Calculated properties

gaseous InMe(SiH3), name: methyl(silyl)indium
functional: ωB97M-V//ωB97X-D3(BJ)
remark: not checked against measurements
vertical ionization energy: 6.80 eV
adiabatic ionization energy: 5.88 eV
vertical electron affinity: 1.03 eV
adiabatic electron affinity: 1.63 eV
anion vertical detachment energy: 1.99 eV

fluorine adatom on oxygen-precovered ruthenium (0001) (9.8 × 10¹⁴ O atoms/cm²), surface cell area 1.02 nm²
functional: rev-vdW-DF2
net Bader charge on the adsorbate: -0.56 e
work function change on adsorption: 0.32 eV
highest harmonic wavenumber of the adsorbate: 515 cm-1

Cl on S's site in free-standing monolayer SnS (puckered)
functional: rev-vdW-DF2
remark: depends on the cell's size; a carrier spreads over the cell; one charge is never the lowest in HSE06 (negative U); such values missed their lab check
transition level above valence band (+1/0): 1.27 eV
transition level below conduction band (+1/0): 0.23 eV
transition level relative to the vacuum level (+1/0): -3.52 eV
transition level above valence band (0/-1): 1.65 eV
transition level below conduction band (0/-1): -0.14 eV
transition level relative to the vacuum level (0/-1): -3.14 eV

Ta(NH<sub>2</sub>)(HF)/ε-TaN(10-11) (N-terminated surface)
functional: rev-vdW-DF2
remark: some starts fell apart, so it may be short-lived
shortest bond from adsorbate Ta to surface N: 1.97 Å
shortest bond from adsorbate Ta to surface Ta: 2.76 Å
shortest bond from adsorbate N to surface Ta: 2.37 Å
Ta-F bond length within the adsorbate: 2.40 Å
F-H bond length within the adsorbate: 1.01 Å
Ta-N bond length within the adsorbate: 2.11 Å

isolated neutral Sc–I atom pair, for the lowest state found, signed by the polarity of the iodine end
functional: scalar-relativistic r²SCAN
dipole moment (0.6 Å apart): -4.59 D
dipole moment (0.7 Å apart): -2.99 D
dipole moment (0.8 Å apart): -2.73 D
dipole moment (0.9 Å apart): -2.99 D
dipole moment (1 Å apart): -2.63 D
dipole moment (1.1 Å apart): 0.17 D

β-Si3N4(0001) with 6.0 NH2 and 6.0 NH per nm², after replacing 0.7 NH2 per nm² by F, reaction NH2(surface) + 1/2 F2(g) → F(surface) + 1/2 N2(g) + H2(g), 1.50 nm² cell
functional: r²SCAN+rVV10
remark: not checked against measurements
mean reaction energy (from zero up to this coverage): -2.86 eV

dissociative electron capture by gaseous CClI<sub>3</sub> to give CI<sub>3</sub>⁻ and atomic chlorine
functional: CCSD(T)//ωB97X-D3(BJ)
remark: not checked against measurements
thermochemical threshold energy at 0 K: 0.29 eV

AlN(10-10) with NH<sub>2</sub> and H coadsorbed one per site on all first-layer Al and N atoms respectively, band of the N-H stretch of hydrogen-bonded NH2 bonded to Al (one mode per cell) at the reacting site after the step N-H* + SiMe3(NMe2) → N-SiMe3* + HNMe2, cell area 0.9 nm²
functional: r²SCAN+rVV10
remark: the product may have lower forms; rough for a hydrogen-bonded group
anharmonic wavenumber (Morse estimate): 3271 cm-1

one Kr atom on free-standing monolayer h-BN with a six-atom hole (one ring) whose 6 rim atoms each carry one H
functional: RPBE-D3(0) on r²SCAN+rVV10 geometries
remark: r2SCAN+rVV10 missed its lab check on the few such cases measured
adsorption energy (in its physisorption well, negative if bound): -0.119 eV

amorphous GaZnO_x (Ga/Zn = 5/1), O atom (neighbours Ga at 1.77 Å (which has 4 O), Ga at 1.79 Å (4 O)), non-defective cell, melt-quench realization 2
functional: HSE06 ΔSCF on r²SCAN geometries
remark: not checked against measurements; a learned potential made the glass
core-level O 1s binding-energy shift (relative to its element's mean in the defect-free film): -0.92 eV

Si, C<sub>i</sub>-Ge<sub>Si</sub> complex, charge +1, spin 1/2, about Cs symmetry, nucleus: Ge with 4 Si at 2.41 to 2.50 Å, part of the defect, 3.81 Å from the atom with the most spin
functional: PBEsol on HSE06 geometries
remark: sensitive to the k-mesh; the isotropic part lacks core polarization
isotropic ⁷³Ge hyperfine coupling a: 0.95 MHz
axial ⁷³Ge hyperfine coupling b (A∥ = a + 2b): 0.04 MHz

gaseous SiH2FI⁺, doublet, cation of: fluoroiodosilane
functional: ωB97X-D3(BJ)
Hirshfeld spin population on the F atom: 0.00
Hirshfeld spin population on the I atom: 0.95

aqueous-phase redox equilibrium [MnF<sub>2</sub>(H<sub>2</sub>O)<sub>4</sub>]⁺ + e⁻ ⇌ [MnF<sub>2</sub>(H<sub>2</sub>O)<sub>4</sub>]⁰
functional: LC-ωPBE-D3(BJ)/SMD//B3LYP-D4 with no outer waters and a literature proton hydration energy
remark: the same calculation in ωB97M-V/SMD missed its lab check; the method's mean absolute error on like measurements is 0.44 V
standard reduction potential vs SHE: 0.70 V

bare Co(0001), O atom (bonded to C, and to 3 Co of the surface) of intact adsorbed MeCHO, coverage 1.19 per nm²
functional: r²SCAN ΔSCF on r²SCAN+rVV10 geometries
core-level O 1s binding energy (from the Fermi level, calibrated to one measured line): 531.35 eV

Al(CH<sub>3</sub>)F<sub>2</sub> adsorbate on γ-phase TiAl(110) with Al termination
functional: rev-vdW-DF2
remark: this method missed its lab check on binding energies
harmonic free energy of adsorption at 10 Pa (200 °C): -0.57 eV
harmonic free energy of adsorption at 10 Pa (300 °C): -0.31 eV
harmonic free energy of adsorption at 10 Pa (400 °C): -0.05 eV

isolated neutral Al–Ta atom pair, state: lowest found, energy reference: free atoms
functional: scalar-relativistic Hartree-Fock
remark: not checked against measurements
interaction energy (0.25 Å apart): 8972.1 eV
interaction energy (0.3 Å apart): 5685.8 eV
interaction energy (0.35 Å apart): 3791.1 eV
interaction energy (0.4 Å apart): 2636.4 eV
interaction energy (0.45 Å apart): 1884.9 eV
interaction energy (0.5 Å apart): 1366.4 eV

clean NiSi(010) (Pnma setting, b the shortest axis), surface Ni atom (bonded to 4 Si, and to Br of the adsorbate; 0.2 Å above the adsorbate-free surface's top heavy atom) beside reacted SiBr4 (split into Br3Si (on Ni and Si) and Br (on Si)), 0.89 nm⁻² coverage
functional: RPBE ΔSCF on r²SCAN+rVV10 geometries
remark: its lab check passed, but had no case like this; the thin slab distorts; the surface is metastable, as it has a lower form; other products may be lower
core-level Ni 2p3/2 binding-energy shift (relative to the substrate's own line): -0.83 eV

*CH<sub>2</sub>CHCH(CH<sub>2</sub>)O → *CH<sub>2</sub>CHCHCH<sub>2</sub> + *O over Mo(110)
functional: harmonic transition-state theory on rev-vdW-DF2
remark: this method missed its lab check on barriers
log10 of the forward rate constant in s⁻¹ (200 °C): 12.5
log10 of the forward rate constant in s⁻¹ (300 °C): 12.6
log10 of the forward rate constant in s⁻¹ (400 °C): 12.7
log10 of the backward rate constant in s⁻¹ (300 °C, per site at unit coverages): -5.0

bare C54-TiSi2(001), surface Ti atom (bonded to 6 Si, and to 5 C of the adsorbate; 0.5 Å above the adsorbate-free surface's top heavy atom) beside intact adsorbed Pt(MeCp)Me3, coverage 0.64 per nm²
functional: r²SCAN ΔSCF on r²SCAN+rVV10 geometries
remark: its lab check passed, but had no case like this; the thin slab distorts; the surface is metastable, as it has a lower form; partly dissociated, with a bond stretched by over 18%; its calibration, in a metal, may not carry over; at best metastable, as a reacted form is lower
core-level Ti 2p3/2 binding energy (from the Fermi level, calibrated to one measured line): 454.25 eV

a-InGaZnO<sub>4</sub> obtained at a quenching rate of 270 K ps⁻¹, Ga atom (bonded to 4 O at 1.81 to 1.93 Å), non-defective cell, melt-quench realization 6
functional: HSE06 on r²SCAN geometries
remark: such values missed their lab check; a learned potential made the glass
quadrupole coupling C_Q of ⁷¹Ga: 18.2 MHz

amorphous InZnO_x (In/Zn = 1/3), O atom (bonded to 1 In and 4 Zn; 2.64 Å from the defect) at an O vacancy holding one H (charge -1; as H on metal; the missing O was bonded to 2 In and 2 Zn; nearest metals Zn at 1.8 Å, In at 2.0 Å, In at 2.3 Å, Zn at 2.4 Å and Zn at 3.3 Å)
functional: HSE06 on r²SCAN geometries
remark: such values missed their lab check; a learned potential made the glass; it may ionize in a larger cell; metals trap two of the electrons, and in HSE06 such forms are almost never as stable as charge +1
quadrupole coupling C_Q of ¹⁷O: -3.14 MHz

the gas-phase dissociative ionization e⁻ + Ni(OAc) → Ni + OAc⁺ (rearranged) + 2 e⁻
functional: CCSD(T)//ωB97X-D3(BJ)
remark: not checked against measurements
thermochemical threshold energy at 0 K: 11.93 eV

gas-phase reaction Hf(CH3O)(MeCp)2(CH3) + B(OH)(OSiH3)2 → Hf(OB(OSiH3)2)(MeCp)2(CH3) + CH3OH, second reactant: a molecular model of boron's hydroxyl; surface modeled: silica
functional: ωB97M-V//ωB97X-D3(BJ)
remark: not checked against measurements
reaction enthalpy at 298 K: -25.9 kJ/mol
Gibbs energy of reaction at 100 °C and 1 bar: -14.3 kJ/mol
Gibbs energy of reaction at 200 °C and 1 bar: -10.9 kJ/mol
Gibbs energy of reaction at 300 °C and 1 bar: -7.4 kJ/mol
Gibbs energy of reaction at 400 °C and 1 bar: -3.8 kJ/mol

one Xe atom on free-standing graphene with a ten-atom hole (two fused rings) whose 8 rim atoms each carry one H
functional: r²SCAN+rVV10
remark: r2SCAN+rVV10 missed its lab check on the few such cases measured
energy relative to the free gas (at the transition state for passing through): 0.73 eV
adsorption energy (in its physisorption well, negative if bound): -0.185 eV
barrier to pass through the sheet from its physisorption well: 0.91 eV

4H-SiC (P63mc), P on Si's site next to a vacancy of C, 4H polytype, charge 0, spin 1/2, on the quasi-cubic site of C and the quasi-cubic site of Si, about Cs symmetry, nucleus: C with 1 P at 1.86 Å and 3 Si at 1.89 to 1.91 Å, 4.78 Å from the atom with the most spin
functional: r²SCAN on HSE06 geometries
remark: in a test radical the isotropic part was over 25% off the all-electron value
isotropic ¹³C hyperfine coupling a: 11.8 MHz
axial ¹³C hyperfine coupling b (A∥ = a + 2b): 2.00 MHz

isolated neutral B–Cl atom pair, for the lowest state found, signed by the polarity of the chlorine end
functional: scalar-relativistic r²SCAN
dipole moment (1.3 Å apart): 4.13 D
dipole moment (1.4 Å apart): 3.67 D

zinc oxide ZnO, Ca<sub>Zn</sub> defect, charge state 0, defect concentration 1×10²⁰ cm⁻³, T = 300 K, within the RTA
functional: HSE06 (partly with r²SCAN force constants) + T-matrix and Boltzmann transport
remark: the same calculation in r2SCAN missed its lab check
phonon frequency (below which 50% of the heat is carried): 2.0 THz
phonon mean free path (below which 50% of the heat is carried): 150 nm

Σ17 (223)[1-10] symmetric tilt grain boundary in fluorite CoSi2
functional: PBEsol + Landauer transport
remark: the same calculation in r2SCAN missed its lab check on pure metals' clean boundaries; may include another fault beside the boundary; a lower structure may exist; may depend on the cell's size; the boundary is a wide layer
specific resistance: 2.60 fΩ m²
mean electron reflection probability: 68.2 %
Landauer conductance per area: 0.2625 ×10¹⁵ S/m²

bixbyite In<sub>2</sub>O<sub>3</sub> (Ia-3), N<sub>O</sub> defect, charge +3, spin 1, about C1 symmetry, nucleus: In with 5 O at 2.06 to 2.37 Å and 1 N at 2.32 Å, 2.32 Å from the atom with the most spin
functional: r²SCAN on HSE06 geometries
quadrupole coupling eQVzz/h of ¹¹⁵In: 463 MHz
net spin on the atom (in its Voronoi cell): 0.013 electrons

amorphous 1:3:6 indium-gallium-zinc oxide, O atom (bonded to 4 Zn; 3.16 Å from the defect) at an O vacancy (charge 0; the missing O was bonded to 1 Ga and 3 Zn; nearest metals Ga at 1.6 Å, Zn at 1.6 Å, Zn at 1.9 Å, Zn at 2.5 Å and Zn at 3.3 Å)
functional: LAK on r²SCAN geometries
remark: such values missed their lab check; a learned potential made the glass
quadrupole coupling C_Q of ¹⁷O: 2.21 MHz

bare Si0.5Ge0.5(100), with buckled dimers (p(2×2)), C atom (in C3H9Si; bonded to 3 H and Si; one of 3 alike) of reacted SiMe3Cl (split into C3H9Si (on Ge) and Cl (on Si)), coverage 0.82 per nm²
functional: HSE06 ΔSCF on r²SCAN+rVV10 geometries
remark: not checked against measurements; one random arrangement of the alloy; other products may be lower
core-level C 1s binding-energy shift (relative to C bonded to 3 H and Si in gaseous SiMe3Cl): -1.22 eV

SiO<sub>2</sub> with an amorphous structure, one NO molecule, site of lowest insertion energy in one supercell, nearest atom of the unperturbed glass 2.97 Å from its center, tightest contact N–O 2.87 Å
functional: r²SCAN on r²SCAN+rVV10 geometries
remark: not checked against measurements; a learned potential made the glass; the search can miss sites where the gas takes an electron or reacts
solution energy (from the free gas, negative if bound): -0.09 eV